Simulation summary

* Cu(111) (clean) vs. a-SiO$_{2}$ (4.1 OH nm⁻²), initial uptake of HfCl4 after the inhibitor diethyl sulfide (100 Pa; a layer with a one-molecule gap in each cell wherever it stays), precursor gas at 10 Pa: transition-state theory on r²SCAN+rVV10 (no better than guessing on published processes) (remark: this method missed its lab check on sticking probabilities; first steps on ideal surfaces, not a film's selectivity; one patch of a glass that a learned potential made; the limits are for a further step that takes 1 s or no time; the slab has a lower form; this approach missed its lab check on selectivity; uptake on Cu(111) is rough) log10 uptake-rate ratio, Cu(111) over SiO$_{2}$, at 150 °C (lower bound) -3.0, log10 uptake-rate ratio, Cu(111) over SiO$_{2}$, at 250 °C (lower bound) -2.2, log10 uptake-rate ratio, Cu(111) over SiO$_{2}$, at 350 °C (lower bound) -7.1, upper end of the range of log10(rate on Cu(111) / rate on SiO$_{2}$) for uptake at 150 °C 0.0, upper end of the range of log10(rate on Cu(111) / rate on SiO$_{2}$) for uptake at 250 °C 0.0, upper end of the range of log10(rate on Cu(111) / rate on SiO$_{2}$) for uptake at 350 °C 0.0